Calculated properties

1. Ca1 Ga2 O5 Pb1 (Cm): WC (remark: doubtful: it includes the strain energy of another functional's geometry) mixing energy relative to Ca2Ga2O5 and Pb2Ga2O5 in the Ima2 structure 11.24 meV atom⁻¹